First-principles data

Q: What does RPBE//r2SCAN+rVV10 give for the etch step H2O2(g) → H2O (near the surface, with no covalent bond to it) + O (on the site's own Si and its neighbour Si), with the surface's Si-Si (the named bond) parted (the first reaction of H2O2 near the Si-Si chain bond of (*Si)(*SiH)2SiH) on H/Si(110) at a coverage of one H on every top-layer Si atom (lateral cell size: 1.25 nm²) (remark: r2SCAN+rVV10 missed its lab check on barriers; another bond may react more easily)?
A: The activation energy Ea with respect to the adsorbed reactant state is 0.78 eV, the transition-state energy relative to the separated reactants is 0.85 eV, the reverse barrier height is 4.85 eV and the effective barrier (largest energy rise from an earlier to a later state along the pathway) is 0.85 eV.

Q: What does GGA-PBEsol give for the band of the Al-N stretch of NH2 bonded to Al (2 modes per cell) at the reacting site after the step N-H* + Hf(NMe2)4 → N-Hf(NMe2)3* + HNMe2 on AlN(10-10) passivated with one NH2 group on every outermost Al and one H atom on every outermost N (slab model with a cell area of 0.9 nm²) (remark: not checked against measurements; the product may have lower forms)?
A: The IR band intensity per simulation cell (electric field along the surface normal) is 21 km/mol.

Q: What does harmonic transition-state theory on rev-vdW-DF2 give for the reaction Rh(Cp)* → Rh(cyclo[CCHCHCHCH])* + H* on Si-terminated MnP-type RhSi(011) (axes b < a < c) precovered with 15.2 Si per nm² (periodic surface cell of 1.58 square nanometres) (remark: this method missed its lab check on clean surfaces' barriers; the surface itself rearranges; an adsorbed state may be short-lived)?
A: The common logarithm of the rate constant of the back reaction in s⁻¹ per site, at 300 °C and unit coverages is -3.7.

Task: estimate the r²SCAN result for an In atom (bonded to 6 O; 3.49 Å from the defect) at interstitial H (charge -1; as a hydroxyl; nearest metals Ga at 2.5 Å, In at 2.7 Å, In at 2.9 Å, In at 2.9 Å and In at 2.9 Å) in amorphous oxide with a metal composition of In:Ga:Zn = 10:1:1 (remark: such values missed their lab check, which had only other elements; a learned potential made the glass; metals trap two of the electrons, and in HSE06 such forms are almost never as stable as charge +1).
Answer: C_Q(¹¹⁵In) 236 MHz and η (EFG) 0.48

Q: What does optB88-vdW//rev-vdW-DF2 give for the reaction Si2Cl6* → 2 SiCl3* on Si-terminated NiSi2(111) precovered with 15.6 Si per nm² (1.15 nm² cell) (remark: the same calculation in rev-vdW-DF2 missed its lab check on clean surfaces' barriers; a lower path, on which other bonds change too, may exist; only an estimate, as no saddle converged; the clean surface's value is doubtful; further bonds break past the saddle; it binds differently on the clean surface)?
A: The ΔEa,app (covered − clean), with gas-phase reference states is 1.13 eV.

Q: What does TASK on r2SCAN+rVV10 geometries give for a shorted capacitor of polar (Pca21) Hf0.5Zr0.5O2 (001) between Mo(110) electrodes (8 cation planes thick, ordered alloy, bcc Mo strained to fit the film, abrupt single-domain model, polarization counted from cubic fluorite, with Hf in place of all the outermost cations at its top interface, polarized toward the top interface) (remark: the same calculation in HSE06 missed its lab check)?
A: The electron barrier height for polarization directed away from the interface is 1.87 eV, the φBn at the interface where P points from the film into the electrode is 1.83 eV, the p-type Schottky barrier with polarisation pointing away from the interface is 3.46 eV and the EF − EV at the interface that the polarisation points towards is 3.50 eV.

Q: What does LAK on r2SCAN geometries give for an O atom (bonded to 2 In and 1 Ga; 3.28 Å from the defect) at an O vacancy with one H 4.0 Å away (charge -1; as H on metal; the missing O was bonded to 2 In and 2 Zn; the metals nearest to the vacant site are Ga at 1.6 Å, In at 1.6 Å, Zn at 2.1 Å, Ga at 3.2 Å and Zn at 3.4 Å) in amorphous oxide with a metal composition of In:Ga:Zn = 3:1:1 (remark: such values missed their lab check; a learned potential made the glass; it may ionize in a larger cell; metals trap two of the electrons, and in HSE06 such forms are almost never as stable as charge +1)?
A: The nuclear quadrupole coupling constant C_Q of ¹⁷O is 2.07 MHz.

Task: estimate the r2SCAN molecular dynamics result for one impact of a neutral 35 eV Ar atom on bare Mo(110) surface (normal incidence, aimed at a point 0.1 Å from the middle of the widest gap between the top atoms, trajectory passing 1.56 Å and 1.72 Å from two topmost Mo atoms, slab at 0 K) (remark: one trajectory, not a mean).
Answer: final kinetic energy of the remaining atoms after 432 fs 7.66 eV, potential energy change at the end of the simulation (432 fs) 13.00 eV and accumulated damping loss E_damp to the surrounding solid at the last time step (t = 432 fs) 10.32 eV

Task: estimate the r²SCAN result for the Cu–Cu solute pair (both atoms on Ru lattice sites) in cubic ruthenium monoaluminide (Pm-3m) (structure type: CsCl, supercell: 108 sites, pair distance: 3.08 Å, site-to-site distance: 2.98 Å, shared host neighbors: 4).
Answer: V_rel(pair) − ΣV_rel(isolated defects) 0.4 Å³, maximum host-atom displacement 0.08 angstrom, partial charge on copper from Bader analysis -0.72 e, d_min(Cu-Al) 2.63 angstrom and off-center displacement of Cu 0.05 angstrom

Q: What does ωB97M-V//ωB97X-D3(BJ) give for the gas-phase dissociation P(SiMe3)Cl2⁺ → PCl2⁺ + SiMe3 (remark: not checked against measurements)?
A: The 0 K dissociation energy is 3.36 eV.

Task: estimate the r2SCAN+rVV10 on r2SCAN geometries result for the recoil ejection of H from the surface of (2×1)-reconstructed Si0.5Ge0.5(100) surface with one H bonded to each dimer atom and 1.6 HCl per nm² added afterward (momentum imparted along the outward normal to H lying 0.49 Å below the uppermost atom and held to the surface by 1 H-Ge bond, 1.22 nm² surface cell at 0 K) (remark: not checked against measurements).
Answer: unrelaxed removal energy of neutral H (all atoms fixed) 3.19 eV

Q: What does HSE give for an N vacancy with added F near the interface of Si3N4 on the polar faces of GaN (1.2 Å into the amorphous Si3N4 from interface 1, the Ga face, (0001), of GaN against Si3N4) (remark: one site in one model)?
A: The total spin magnetisation in charge state +1 is 1 μB, the nearest-neighbour distance of the F atom (F–Si), q = +1 is 1.668 angstrom, the net atomic charge on the F atom from IAO population analysis, charge state +1 is -0.47 e and the highest Hirshfeld atomic spin density, on Si, q = +1 is 0.47 μB.